Q: What does HSE06 give for neutral Hg on the Zn site in Hg2 Mg1 Te4 Zn1 in R3m (32 atoms/cell)?
A: The calculated widest gap near the Fermi level is 0.689 eV and the calculated gap between filled and empty levels is 0.689 eV.

Task: estimate the TM result for the (101) facet of Al3 Ni2 Rh1 in P4/mmm (13.8 Å thick layer).
Answer: calculated band gap 0.00 eV

Task: estimate the vdW-DF-C09 result for Au2 In3 Ir1 Y3 in P-62m (remark: doubtful: it includes the strain energy of another functional's geometry).
Answer: energy of formation -0.76 eV per atom

Task: estimate the r2SCAN+D3(BJ) result for the (11-20) facet of Al1 In1 Sc1 in P-6m2 (7.0 Å thick layer).
Answer: surface energy 1.21 J/m²

Task: estimate the PBEsol+DMFT result for the (110) surface of Hf3Fe2Cu in P4/mmm (4.4 Å film).
Answer: largest lasting moment of a d shell in the paramagnet 0.287 μB, largest instantaneous moment of a d shell 1.755 μB and mass enhancement of the quasiparticles 1.223

Q: What does HSE06 give for the (11-20) facet of Li1 Nb1 O2 in R3m (10.1 Å thick layer)?
A: The mean distance to the nearest neighbour is 2.011 Å, the distance between the film's outermost nuclei is 8.589 Å and the shortest distance between two atoms is 1.894 Å.

Q: What does r2SCAN give for a neutral vacant Ge site in Ge2 Ru2 Yb1 in I4/mmm (relative to the pure elements, supercell of 25 atoms)?
A: The defect formation energy is 3.85 eV.

Task: estimate the HSE06 result for As3 Ga5 N2 in C2.
Answer: calculated widest gap near the Fermi level 1.061 eV and calculated gap between filled and empty levels 1.061 eV

Task: estimate the rVV10 result for TaMo3Se7Te in Cm (remark: doubtful: it relaxed to a cell whose proportions differ from the given one's by over 8%).
Answer: density of states within about 0.4 eV of the Fermi level 0.400 states/eV per atom

Q: What does PBEsol give for a film, in (100) orientation, of Ba2 S3 Sr1 (approx. thickness: 11 Å, orientation: {110} (parent cubic basis), substitution: Ca for outermost Ba)?
A: The ionization potential is 4.29 eV.

Task: estimate the HSE06 result for the (100) facet of Ba1 Mg1 O5 Y2 in Immm (5.6 Å thick layer).
Answer: mean distance to the nearest neighbour 2.163 Å, distance between the film's outermost nuclei 4.321 Å and shortest distance between two atoms 1.910 Å

Q: What does r2SCAN+D3(BJ) give for a Sb atom occupying a S lattice site (site 1 of 7) in Mo3 S7 Ta1 Te1 in P3m1 (1-in-28 replacement)?
A: The density of states within about 0.4 eV of the Fermi level is 0.181 states/eV per atom.

Task: estimate the PBEsol+SOC result for the (100) facet of As1 Cr2 in P4/nmm (5.2 Å thick layer) (remark: doubtful).
Answer: density of states within about 0.2 eV of the Fermi level 0.839 states/eV per atom, largest spin moment on one atom 2.905 μB and largest orbital moment on one atom, in size 0.012 μB

Q: What does HSE06 give for the (100) facet of C3 Nb2 Ta1 in P4/nmm (9.4 Å thick layer)?
A: The calculated band gap is 0.00 eV.

Task: estimate the PBEsol result for In7 S8 Zr1 in Cm (dopants far apart).
Answer: lattice constant a 7.992 Å, lattice constant b 15.61 Å, lattice constant c 11.53 Å and shortest distance between the two Zr atoms 5.609 Å

Q: What does MACE-MPA-0+D3(BJ) (machine-learned potential) give for the (010) facet of Ba2 O5 Y2 in C2/m (4.3 Å thick layer)?
A: The surface energy is 0.62 J/m².

Task: estimate the r2SCAN+rVV10 result for Be substituting for S (site 3 of 3) in TiS3 in P21/m (1 in 24) (remark: doubtful: the moment doesn't fit the electron count, so bands are partly filled on this k-mesh).
Answer: net spin moment of the cell 0.823 μB and largest spin moment on one atom 0.292 μB

Q: What does PBEsol give for a neutral vacant Ge site (site 2 of 2) in C3 Ge1 Si4 in Pm (relative to the pure elements, supercell of 32 atoms)?
A: The defect formation energy is 0.02 eV.

Task: estimate the PET-OMat-S (machine-learned potential) result for a neutral vacant Al site (site 3 of 3) in Al5 N4 P1 in I-4m2 (relative to the pure elements, supercell of 50 atoms).
Answer: defect formation energy 5.17 eV

Task: estimate the GAM result for Ca6 Cl6 O1 S2 in P-31m.
Answer: mean electron mass 0.87 electron masses

Q: What does HSE06 give for a neutral C-on-Sn antisite in SnSi5CGe5 in Pmm2 (48-atom cell)?
A: The density of states within about 0.4 eV of the Fermi level is 0.043 states/eV per atom.

Q: What does PBEsol give for the (100) surface of Co2AgCu in I4/mmm (3.6 Å film)?
A: The density of states within about 0.2 eV of the Fermi level is 0.999 states/eV per atom and the largest spin moment on one atom is 1.852 μB.

Q: What does rMS-RPBEl give for Ga1 Ti1 Zn1 Zr1 in I-4m2?
A: The density of states within about 0.4 eV of the Fermi level is 0.743 states/eV per atom.

Q: What does r2SCAN give for a neutral Li vacancy in Li2SrSiO4 in I-42m (32-atom cell, from the pure elements)?
A: The defect formation energy is 4.83 eV.